r2SCAN+rVV10 predicts that an O vacancy near the interface of amorphous Y2O3 on amorphous SiO2 (1.3 Å into the amorphous Y2O3 from interface 1, total charge 0, reaction: among the atoms of the O vacancy + H2, a step that breaks Y-O, Y-H, Y-O and Y-H and forms Y-H, Y-O, Y-H and Y-H) (remark: one path at one site in one model; an end point may not be fully relaxed; not checked against measurements) has an IS energy referenced to the separated reactants, neutral site and gas-phase H₂ of -1.99 eV.
RPBE gives missing O atom near the interface of amorphous HfO₂ with amorphous SiO₂, atomistic model 2 (5.3 Å into the amorphous SiO2 from interface 1, total charge 0, reaction: Si-Si + H2 → Si-H + H-Si) (remark: one path at one site in one model; not checked against measurements) an IS energy referenced to the separated reactants, neutral site and gas-phase H₂ of 0.30 eV, an energy at the top of the minimum-energy path relative to the unreacted neutral site and isolated H₂ of 2.09 eV and an energy change from the isolated neutral site and gaseous H₂ to the final state of -0.53 eV.